HSE06-D3(BJ)//r²SCAN+rVV10 gives the etch step (*O)2Si(CH3)2 + HF(g) + HF(g) → (*O)SiF(CH3)2 + *OH + HF(g) (HF breaking the Si-O back bond, with a second HF as the proton's relay) on amorphous SiO2 with 4.1 × 10¹⁴ Si-CH3 groups/cm² (1.45 nm² slab cell, reaction at the Si with starting bonds of 1.64 and 1.65 Å to O and 1.84 and 1.85 Å to C, of which the 1.65 Å one is cleaved) (remark: not checked against measurements; a better way to the gas may need less; may include the release of crowding strain; one patch of a glass that a learned potential made; one site of one small amorphous model) a desorption energy E_des of the volatile product of 0.16 eV.
HSE06-D3(BJ)//r²SCAN+rVV10 predicts that the etch step (*Si)SiF3 + HCl(g) → *SiH + SiClF3(g) (HCl breaking the last Si-Si back bond; once the site has reacted with 2 HF) on Si(111) with one H on each top Si atom (surface area of 1.15 nm² per cell) (remark: not checked against measurements; a better way to the gas may need less; other bonds change too; the product probably lies well above its usual form) has a desorption energy of the volatile product of 0.32 eV.